AgCuGaSc (F-43m) by HSE12 → incompressibility 103 GPa
Mo2PtRuSi2 (Pmc21), 1 + 1 superlattice by PET-MAD-S 1.6 (machine-learned potential) → elastic Debye temperature θD 380.1 K
CoNb2 (I4/mcm) by PET-OMat-S (machine-learned potential) → enthalpy of formation -0.15 eV per atom
Cu4LaLi2P4Y (P-3m1), 1 + 1 superlattice by DFT (LDA) → density of states N(E) averaged over approximately EF ± 0.4 eV 0.105 states/eV per atom
ordered Ta3Al0.5Ga0.5 (Amm2), 1 + 1 superlattice by DFT (r2SCAN) → average volume per atom 17.3 Å³/atom
Cu2AlB2 (Cmmm) by DFT (r2SCAN) → crystal density 5.555 g/cm3, average nearest-neighbor distance 2.017 Å, cell parameter a 3.065 Å, cell length b 10.13 Å, cell length c 3.382 Å, average bond length from Cu to its 6 closest atoms 2.402 Å
ordered Sn0.5Ge0.5O2 (Pmma), 2 + 2 superlattice by DFT (PBEsol) → average volume per atom 12.2 Å³/atom
orthorhombic InO4V by DFT (PBEsol) (remark: doubtful) → electron band mass 2.06 m₀